Simulation summary

La$_2$SbSe (Fd$\bar{3}$m, No. 227) (-1.2% biaxial strain in the (001) plane) was studied in PET-MAD-S 1.6 (machine-learned potential), where its atomic volume equals 31.0 Å3/atom.